DFT results

PBEsol predicts that Si: the Si(001) surface with 1 N and 3 O added, structure 8e8a16 has an energy difference ΔE with respect to the starting configuration of -4.87 eV.